Compound  Space group  Theory  Remark  Energy of mixing from AgAu3Ga4O8 and Cu3AgGa4O8 in the R-3m structure [meV/atom]
Ga₄AuAgCu₂O₈  C2/m  OFR2  doubtful: it includes the strain energy of another functional's geometry  1.458